Computed values

According to GGA-PBEsol, Cu2InBSe4 (I-4) has a K0 of 78 GPa.
At the LDA level, CaIn2Te4 (I4/m) shows a K0 of 20 GPa.
At the GGA-PBEsol level, Hf2RuCu (Fm-3m) shows a K0 of 174 GPa.
According to GGA-PBEsol, Sn₃BiSbSe₆ (No. 149) has a K0 of 41 GPa.
According to GGA-PBEsol, Mg₂LaAg (No. 216) has a K0 of 51 GPa.
At the GGA-PBEsol level, CdHg₂Zn₂Te₅ (No. 44) shows a K0 of 45 GPa.
At the GGA-PBEsol level, ZnGa₆SiN₈ (No. 111) shows a K0 of 192 GPa.
According to GFN1-xTB (tight binding), In₄P₃Sb (No. 121) has a K0 of 63 GPa.
According to MACE-MPA-0 (machine-learned potential), TaW₂N₃ (No. 123) has a K0 of 254 GPa.
According to GGA-PBEsol, W₃Pt₆CoCu₂ (No. 65) has a K0 of 262 GPa.
At the PET-MAD-S 1.6 (machine-learned potential) level, Sc₃CuZn₃Si₂ (No. 189) shows a K0 of 91 GPa.
At the PET-OMAD-S (machine-learned potential) level, CdCaTe₂ (No. 123) shows a K0 of 44 GPa.
According to PET-OMat-S (machine-learned potential), AuCuCoSn (P3m1) has a K0 of 98 GPa.
At the PET-MAD-S 1.6 (machine-learned potential) level, Ti₂WNbC₄ (No. 99) shows a K0 of 262 GPa.
According to WC, SrCd2F6 (P-31m) has a K0 of 68 GPa.
According to PET-MAD-S 1.6 (machine-learned potential), Na₂BeGeSe₂S₂ (No. 5) has a K0 of 37 GPa.
According to MACE-MPA-0+D3(BJ) (machine-learned potential), Al₄ZrSiO₁₀ (No. 38) has a K0 of 191 GPa.
At the GGA-PBEsol level, HfV₄ (No. 12) shows a K0 of 161 GPa.
According to GGA-PBEsol, CsBaP (No. 129) has a K0 of 20 GPa.
According to GGA-PBEsol, VFeP (No. 194) has a K0 of 257 GPa.
According to PET-MAD-S 1.6+D3(BJ) (machine-learned potential), Hf₂N₂AtBr (No. 15) has a K0 of 36 GPa.
At the HSE06 level, Hf₃Zn (No. 221) shows a K0 of 102 GPa.
According to GGA-PBEsol, Sr2PdPt (R3m) has a K0 of 29 GPa.
According to GGA-PBEsol, ZnPbBi₂ (No. 122) has a K0 of 37 GPa.
At the PET-OMAD-S (machine-learned potential) level, YRhTe (F-43m) shows a K0 of 108 GPa.
According to PET-OMat-S (machine-learned potential), AgCuZn₂ (No. 59) has a K0 of 97 GPa.
According to GGA-PBEsol, K₂PbSnBi₂ (No. 156) has a K0 of 20 GPa.
According to HSE06+D3(BJ), Zr3Te5Se (R3) has a K0 of 37 GPa.
At the GGA-PBEsol level, MgHfFe₄ (No. 216) shows a K0 of 167 GPa.
At the HISS level, Re6AlGe (Pm-3) shows a K0 of 345 GPa.
At the MACE-MPA-0 (machine-learned potential) level, InAl₃P₂Sb₂ (No. 5) shows a K0 of 66 GPa.
According to GGA-PBEsol, Ru₅Cu (No. 189) has a K0 of 315 GPa.